gas-phase NH2⁺ formation via e⁻ + VO(NH2) → VO + NH2⁺ + 2e⁻ by B2GP-PLYP-D3(BJ)//ωB97X-D3(BJ) (remark: not checked against measurements) => reaction threshold energy from thermochemistry at 0 K 14.37 eV
beta-Si3N4, nitrogen-site germanium (Ge(N)), N site type: 3 × Si at mean 1.73 Å, spin polarization 0 μB at q = +3 and 1 μB at q = +2, metastable minimum used for q = +3 by DFT-r2SCAN (remark: one charge is never the lowest (negative U); one vibration describes it poorly; one charge would lose its carrier to a band; from an extrapolated curve; such values missed their lab check) => S (q = +3, from the q = +2 geometry) 22
gas-phase reaction AlH2(dmap) → AlH2(CH3NCH2CH(CH3)O) + CH3, dmap: 1-dimethylamino-2-propoxide by a collision-limit estimate on CCSD(T)//PBE0-D3(BJ) with Lindemann falloff (remark: not checked against measurements) => log10 of the upper limit to the rate constant in s⁻¹ at 300 °C in 100 Pa of N2 -10.4
gaseous CHI3, name: triiodomethane by PBE0-D3(BJ)//ωB97X-D3(BJ) => vertical ionisation energy (VIE) 8.83 eV
Si2H6 on θ = 0.5 ML O (threefold hollows, 2×1) on W(110), 0.88 intact molecules per nm² by r2SCAN+rVV10 (remark: not checked against measurements; at best metastable, as a reacted form is lower in r2SCAN+rVV10) => adsorption energy E_ads (negative = exothermic) -0.59 eV
HCl* → Cl* + H* on Mo(110) by r2SCAN+rVV10//rev-vdW-DF2 (remark: the same calculation in rev-vdW-DF2 missed its lab check; probably too high; no saddle, as the path falls straight to the products) => E_max(proposed path) − E(adsorbed reactant) 0.18 eV, peak energy of the proposed reaction pathway with respect to the gaseous reactant -0.25 eV
an adlayer of Me-amd on Al/Rh-terminated RhAl(110), 1.01 nm² cell, Me-amd: N,N'-dimethylacetamidinate by rev-vdW-DF2 (remark: a forced packing, past saturation) => WF at 4.9 per nm² 2.95 eV, q_Bader per adsorbate (average, 4.9 nm⁻²) -0.78 e
borosilicate glass with four B to 15 Si (modelled as Si30B8O72), reaction B-O + H2O → B-OH + H-O of one molecule with one B-O bond, at one 1.36 Å bond picked as typical, with the attacked B bonded to 3 O, and the leaving O to 1 B and 1 Si at an angle of 150° to the bond by r2SCAN on r2SCAN+rVV10 geometries (remark: barely checked against measurements; the glass is a bond-switching model; probably about 0.2 eV too low, to judge by coupled cluster on molecules) => energy of the transition state with respect to the separated reactants (free molecule and glass) 0.75 eV, E_a (from the molecule's lowest state next to the bond) 1.12 eV
F⁻-induced Sn–O bond scission in the SnO2 model cluster Sn(OH)3-OSn(OH)3 in water, 1 further explicit water, etchant at 1 mol/L, a path on which the metal first binds the new group by ωB97M-V/SMD//B3LYP-D4 (remark: this method missed its lab check; includes the metal's uptake of water; the metal may hold too few waters; with so few waters the separated reactants lie too high, so the etchant seems too reactive; forms with a further bridge, which can be much lower, were left out) => relative Gibbs energy of the pre-reactive complex (25 °C, separated reactants as zero) -50.4 kJ/mol, Gibbs free energy at 25 °C of intermediate Int1 (after the metal binds a new ligand other than water, before bond cleavage) referenced to the infinitely separated reactants -96.2 kJ/mol, TS2 free energy referenced to the free reactants (H-transfer step, T = 25 °C) -45.8 kJ/mol, Gibbs energy of the 2nd intermediate with respect to the infinitely separated reactants at 25 °C (bond retained, new group other than water coordinated to the metal) -115.6 kJ/mol, free energy of the third transition state (Sn-O bond breaking) with respect to the isolated reactants at 25 °C -44.9 kJ/mol, G(product complex) − G(separated reactants) at 25 °C -48.2 kJ/mol
ZnGaInO4 (space group P2/m), gallium–nitrogen defect pair (Ga(Zn)–N(O)), Ga and Zn ordered in rows, charge 0, on the O site with 2 Ga at 1.89 to 1.90 Å and 2 Zn at 1.99 to 2.34 Å, atom: N with 3 Ga at 1.89 to 2.00 Å and 1 Zn at 1.96 Å, part of the defect by DFT-r2SCAN => net Bader charge on N in the ground state -1.57 e
porous organosilicate glass (SiCOH) with two methyl groups to three Si (modelled as Si27C18O45H54), reaction Si-O + NH3 → Si-NH2 + H-O of one molecule with one Si-O bond, at one 1.64 Å bond picked for a low transition state, with the attacked Si bonded to 3 O and 1 C, and the leaving O to 2 Si at an angle of 131° to the bond by r2SCAN+rVV10 (remark: not checked against measurements; the glass is a bond-switching model) => ΔE(free molecule + empty glass → pre-reaction complex) -0.36 eV
gaseous Ga(nBu)Cl2 by PBE0-D3(BJ) => Ga-L bond length (L bound through C) 1.943 Å, Ga-L bond length (L bound through Cl) 2.137 Å, partial charge on the central Ga from IAO population analysis 0.82 e, QTAIM charge on the central Ga 1.47 e
Si(111), with one H on each top Si atom, etch step (*Si)Si(OH)3 + HCl(g) → *SiH + SiCl(OH)3(g) (HCl breaking the last Si-Si back bond), 1.15 nm² cell by r2SCAN+rVV10 => Si-Cl distance at the transition state (a bond that the reaction forms) 2.89 Å, Si-H distance at the transition state (a bond that the reaction forms) 1.80 Å, chlorine–hydrogen separation in the transition state for the bond that breaks 1.76 Å, TS bond distance of the Si–Si bond cleaved in the reaction 2.62 Å, lower bound on the imaginary frequency of the transition state 692 1/cm
Si–O bond cleavage by H2O in the PSG cluster model Si(OH)3-OPO(OH)2 in aqueous solution, associative route in pure H₂O, 3 explicit waters in addition to the reactants by ωB97M-V/SMD//B3LYP-D4 (remark: this method missed its lab check) => gas-phase electronic contribution to ΔG‡ at 25 °C 58.2 kJ/mol, continuum solvation contribution to the Gibbs energy of activation at 25 °C -10.4 kJ/mol, ZPE correction to the activation free energy at 25 °C -3.5 kJ/mol, thermal enthalpy contribution to the Gibbs free energy of activation at 25 °C -2.8 kJ/mol, entropy correction (-TΔS) to the Gibbs activation energy at 25 °C 5.2 kJ/mol
amorphous SiO2 with 4.1 F per nm², etch step (*O)2SiF2 + HF(g) → (*O)SiF3 + *OH (HF breaking the Si-O back bond), at the Si that starts bonded to F at 1.56, F at 1.58, O at 1.60 and O at 1.61 Å, whose 1.61 Å bond breaks, 1.45 nm² cell by transition-state theory on HSE06-D3(BJ)//r2SCAN+rVV10 with a ωB97M-V cluster correction (remark: r2SCAN+rVV10 missed its lab check on barriers; one patch of a glass that a learned potential made; one site of one small amorphous model; the surface is metastable, as it has a lower form) => log base 10 of the number of barrier crossings per second per open site from the gas at 25 °C and 1 Torr -11.7, log base 10 of the number of barrier crossings per second per open site from the gas at 250 °C and 1 Torr -5.7, log base 10 of the number of barrier crossings per second per open site from the gas at 600 °C and 1 Torr -2.5, log10 of the forward rate constant (s⁻¹) at 25 °C, starting from the adsorbed reactant -5.2, log10 of the forward rate constant (s⁻¹) at 250 °C, starting from the adsorbed reactant 2.1
hydroxylated alpha-Al2O3 (0001) surface with 15.3 bridging OH groups per square nanometre, reaction O-H* + Hf(MeCp)2Me(OMe) → O-Hf(MeCp)2(OMe)* + CH4 (first ligand exchange), lateral cell area of 1.37 nm² by rev-vdW-DF2//r2SCAN+rVV10 (remark: r2SCAN+rVV10 missed its lab check on barriers) => activation energy with respect to the adsorbed reactant 1.77 eV, transition-state energy relative to the separated reactants 0.93 eV, reverse barrier from the adsorbed products 2.24 eV, overall reaction barrier, maximum energy rise from any state to a subsequent state, including product desorption 1.77 eV
PdBaSi (space group P213), r2SCAN-relaxed structure by DFT-PBEsol => resistivity–mean free path product, constant-λ approximation 47.3 ×10⁻¹⁶ Ω m²
monoclinic HfO2 (space group P21/c), Rh on Hf's site, net spin 2 μB at charge +1 and 1 μB at charge 0 by HSE06 + one-dimensional multiphonon theory (remark: the spin is unsure; the host also self-traps holes; such values missed their lab check badly, and real capture can be far faster) => hole trapping cross-section at 300 K, direct multiphonon mechanism, trap charge 0 before capture 4.6e-16 cm², hole trapping cross-section at 150 K, direct multiphonon mechanism, trap charge 0 before capture 6.3e-16 cm², hole trapping cross-section at 450 K, direct multiphonon mechanism, trap charge 0 before capture 3.8e-16 cm², direct multiphonon hole capture coefficient at 300 K for the defect in charge state 0 3.1e-09 cm³/s, E_a of the hole-capture cross-section σ_p(T) around 300 K (initial charge state q = 0) -0.01 eV
amorphous indium gallium zinc oxide with an atomic ratio of In:Ga:Zn = 1:2:1, In atom (bonded to 5 O; 3.48 Å from the defect) at an O vacancy (charge 0; the missing O was bonded to 1 In, 2 Ga and 1 Zn; nearest metals Ga at 1.6 Å, In at 1.6 Å, Zn at 1.9 Å, Ga at 3.2 Å and Ga at 3.2 Å) by DFT-r2SCAN (remark: such values missed their lab check, which had only other elements; a learned potential made the glass; includes a lasting rearrangement of the glass; the sign means little, as η is near 1) => ¹¹⁵In NQCC (C_Q) 246 MHz, quadrupolar asymmetry 0.94
borophosphosilicate glass with three B and two P to 14 Si (modelled as Si28B6P4O75), reaction P-O + H2O → P-OH + H-O of one molecule with one P-O bond, at one 1.58 Å bond picked for a low transition state, with the attacked P bonded to 4 O, and the leaving O to 1 P and 1 Si at an angle of 131° to the bond by r2SCAN on r2SCAN+rVV10 geometries (remark: not checked against measurements; the glass is a bond-switching model; other bonds change too) => ΔE(free molecule + empty glass → pre-reaction complex) -0.37 eV
clean (0001) facet of Ru, bis(ethylcyclopentadienyl)ruthenium adsorbed on a full inhibitor layer of 1-hexyne (bound by BuCCH → C6H9* + ½ H2; 6.3 per nm²), slab cell with a surface area of 1.57 nm² by optB88-vdW//r2SCAN+rVV10 (remark: not checked against measurements) => molecular adsorption energy (negative if bound) -0.79 eV
CCHCHCC on the mixed aluminum/cobalt-terminated CoAl (110) surface by rev-vdW-DF2 => minimum bond length from adsorbed-species carbon to surface cobalt 1.78 Å, minimum bond length from adsorbed-species carbon to surface aluminum 2.41 Å, r_max(C–C), adsorbate-internal bonds 1.42 Å, C–H bond length in the adsorbate 1.09 Å
fcc Ir Σ33(441)/[1-10] symmetric tilt boundary by DFT-PBEsol (remark: not checked against measurements; the cut leaves faces that lie above the crystal's plain ones) => work of separation (W_sep) 5.46 J m⁻²
hydrogen adatom layer on (010)-oriented ScSi with Sc/Si surface termination (axes chosen so that c < a < b), lateral cell area: 1.16 nm² by harmonic free energies on rev-vdW-DF2 (remark: not checked against measurements; rough, and ignores reactions) => equilibrium θ under H2 (10 Pa, 200 °C) 0.0 per nm², equilibrium θ under H2 (10 Pa, 300 °C) 0.0 per nm², equilibrium θ under H2 (10 Pa, 400 °C) 0.0 per nm²
oxygen vacancy in amorphous In–Ga–Zn–O (In:Ga:Zn = 10:1:1) by DD-PBE0 (remark: a learned potential made the glass; not checked against measurements) => std. dev. over samples of the long-range hopping barrier from the deepest site, charge +2 0.09 eV
reactant complex of the gas-phase ligand exchange Pt(MeCp)(CH3)3 + BCl3 → Pt(MeCp)(CH3)2Cl + BCl2CH3, in the singlet electronic state by ωB97X-D3(BJ) => Pt-C bond length (bond that breaks during the reaction) 2.03 Å, MBO of the Pt–C bond that breaks in the reaction 0.97, B-Cl bond length (bond that breaks during the reaction) 1.93 Å, MBO of the B–Cl bond that breaks in the reaction 0.92, platinum–chlorine distance for the bond that the reaction forms 2.51 Å, Pt-Cl Mayer bond order (bond formed by the reaction) 0.33
one Ta atom on free-standing monolayer GaS with one S vacancy in the upper face, at the transition state for passing through by r2SCAN+rVV10 (remark: the top is a crossing of two electronic states) => deformation energy, E_def, of the 2D sheet 0.91 eV
gas-phase reaction GeH3(iBu) → GeH4 + Me2C=CH2 by ωB97M-V//PBE0-D3(BJ) (remark: not checked against measurements) => heat of reaction at 298 K (ΔH, negative if exothermic) 89.4 kJ/mol, Gibbs free energy of reaction at 298 K and 1 bar 49 kJ/mol, Gibbs free energy of reaction at 500 K and 1 bar 20 kJ/mol, Gibbs free energy of reaction at 700 K and 1 bar -8 kJ/mol
amorphous indium-gallium oxide (1:2 In:Ga), hydroxyl's H at interstitial H (charge +1) by DFT-r2SCAN (remark: such values missed their lab check, which had only other elements; a learned potential made the glass; some sites include a lasting rearrangement of the glass) => avg. absolute ²H QCC (C_Q, 8 sites) 0.224 MHz, lowest absolute value of C_Q(²H) across 8 sites 0.161 MHz, maximum magnitude of the ²H quadrupolar coupling constant C_Q over 8 sites 0.288 MHz, ²H C_Q magnitude std. dev. (1σ, 8 sites) 0.042 MHz
gas-phase dissociation InMeF2 → InMeF + F by CCSD(T)//ωB97X-D3(BJ) (remark: not checked against measurements) => 0 K bond dissociation energy 4.82 eV
aqueous B–O bond breaking by the OH⁻ ion in borosilicate glass modeled as the cluster [B(OH)3-OSiH3]⁻, 3 more waters included explicitly, 1 mol dm⁻³ etchant, proceeds dissociatively by DLPNO-CCSD(T)/CBS//B3LYP-D4 plus ωB97M-V/SMD solvation (remark: this method missed its lab check; continuum solvation is poor at so high a charge) => largest free energy barrier at 25 °C measured from the reactants or any preceding minimum 62.8 kJ/mol, per-bond log10 TST rate (rate in s⁻¹) for 1 M etchant at T = 25 °C 1.8
single Ru adatom at an A step (with a square microfacet) of Ag(111) by r2SCAN+rVV10 (remark: this method missed its lab check on barriers; the adatom is metastable, as it's lower once it enters or rearranges the surface) => upper-terrace diffusion barrier (hopping) 0.038 eV, E_d for hopping along the lower side of the step edge 0.411 eV, downhill hopping barrier across the step, from the upper edge 0.658 eV, Ehrlich–Schwöbel barrier via hopping (saddle-point energy at the step minus that on the terrace) 0.668 eV, step-descent barrier by exchange, from the upper step edge 0.134 eV, saddle-point energy for step descent by exchange relative to the terrace-diffusion saddle point 0.144 eV